Calculated properties

B1 MgO in which 2 Mg atoms are replaced by Li and 2 O atoms by F, in 16 formula units, lowest arrangement found, stress-free, space group Fmmm, pseudocubic axes a ≤ b ≤ c | PBEsol on r2SCAN+rVV10 geometries (remark: not checked against measurements) | site-averaged aa component of the Mg Born effective charge tensor 1.93 e | site-averaged b-axis Born effective charge of magnesium 1.95 e | mean Mg Born charge Z* parallel to the c axis 1.95 e | site-averaged aa component of the Li Born effective charge tensor 1.13 e | site-averaged b-axis Born effective charge of lithium 1.02 e | mean Li Born charge Z* parallel to the c axis 1.02 e